First-principles data

Calculations on AgYS2 (C2/m) with PET-OMAD-S (machine-learned potential) yield a ΔEf of -1.37 eV atom⁻¹.

Calculations on HfZr2 (I4/mmm) with DFT-PBEsol yield a ΔEf of 0.04 eV atom⁻¹.